Computed values

Within PBEsol, Mg<sub>6</sub>SnSiNF (F-43m) (uniaxial strain ∥ [111]: -0.8%) is found to have a theoretical band-gap energy of 0.0 eV.

KInS2 (Pna21) was studied in HSE06, where its theoretical band-gap energy equals 3.1 eV.